When MgNb2O4 [Pnnm] is calculated with r2SCAN+rVV10, the magnetic moment is 0.00 μB/atom.
When CdIn2GeN4 [No. 7] is calculated with r²SCAN, the magnetic moment is 0.00 μB/atom.
We ran r²SCAN on Pa3Ir3Sb4 [No. 220] and found that its magnetic moment is 0.00 μB/atom.
We ran r²SCAN on Sc7Ti2TaN10 [No. 194] and found that its magnetic moment is 0.00 μB/atom.